Calculations on a neutral astatine self-interstitial in monoclinic La₂Cl₅At (Pm) (simulation box of 32 atoms) with DFT-r2SCAN yield a largest displacement magnitude among host-lattice atoms of 0.694 Å.

With WC, we obtain for tetragonal HfZr₅In₄ (P4/mmm) a density of electronic states g(E) within roughly 0.2 eV on either side of the Fermi level of 0.814 states/eV per atom.

With DFT-r2SCAN, we obtain for Si substituting for Ge in FrAlGe (P4/nmm) (1 in 8) a substitution energy of 0.37 eV.

Calculations on the (100) surface of Pd2Au5Ag2 (C2/m) (8.5 Å film) with rev-vdW-DF2 yield a density of electronic states g(E) within roughly 0.2 eV on either side of the Fermi level of 0.282 states/eV per atom.

Calculations on lithium substituting for magnesium (next to 10 Mg and 2 Sb) in hexagonal Mg₁₄SiSb (P6̄m2) (doped with 7.14% lithium) with DFT-r2SCAN yield a length of lattice vector a of 6.205 Å, a unit-cell edge length c of 10.25 Å, a doped-site bond distance d_avg, averaged over the 12 nearest neighbours of 3.135 Å and a per-atom volume change ΔV/V_0 of -1.073 %.

Calculations on orthorhombic Rh₇Ni (Immm) with DFT-r2SCAN yield a length of lattice vector a of 5.345 Å, a b of 5.338 Å, a unit-cell edge length c of 7.546 Å, a crystallographic density D_x of 12.02 g/cm^3, an average nearest-neighbor distance ⟨d_NN⟩ of 2.669 Å and a mean Ni–neighbor distance (12 nearest neighbors) of 2.670 Å.

With PBEsol+U+SOC, we obtain for the (010) surface of NaNiO2 (P21/c) (4.5 Å film) an E_vac − E_F of 4.29 eV.

With DFT-r2SCAN, we obtain for phosphorus substituting for sulfur (site 3 of 3) in monoclinic CdZn₃S₃Te (Cm) (site fraction 1/12) a length of lattice vector a of 15.10 Å, a b of 3.886 Å, a unit-cell edge length c of 7.034 Å, a doped-site bond distance d_avg, averaged over the 4 nearest neighbours of 2.315 Å and a per-atom volume change ΔV/V_0 of -0.549 %.

With DFT (LDA), we obtain for MgHg2Se2S (P1) a ΔE_f of -0.66 eV/atom.

Calculations on neutral nitrogen in an interstitial position in trigonal Sc₆PtTe₂ (P31m) (vs. pure elements, 27 atoms/cell) with SevenNet-l3i5 (machine-learned potential) yield an energy of formation of -2.53 eV.

With optPBE-vdW, we obtain for a trigonal TaNb₂VN₄(112̄0) slab (P3m1) (4.3 Å thick film) a computed electronic band gap of 0.00 eV.

With DFT-PBEsol, we obtain for a neutral vacancy on the uranium sublattice in NaCl-type UAs (simulation box of 32 atoms) (remark: doubtful) a total spin moment m_s of the cell of 32.14 μ_B.